At the r2SCAN+rVV10 level, LiV2O6H (#13) shows a volume of 10 Å^3/atom. According to r2SCAN+rVV10, LiBeGe (#129) has a volume of 14 Å^3/atom. At the DFT (r2SCAN) level, MgCd2MoO6 (R3) shows a volume of 12 Å^3/atom. At the DFT (r2SCAN) level, Li2W4O13 (#5) shows a volume of 13 Å^3/atom. At the DFT (r2SCAN) level, BaCo6Ni6B6 (R-3m) shows a volume of 10 Å^3/atom. According to DFT (PBEsol), ScMoB3 (#63) has a volume of 10 Å^3/atom. According to hybrid DFT (HSE06), Al2GeSiS2 (#11) has a volume of 23 Å^3/atom. According to DFT (r2SCAN), Cs2CuAuS3 (Pmma) has a volume of 37 Å^3/atom.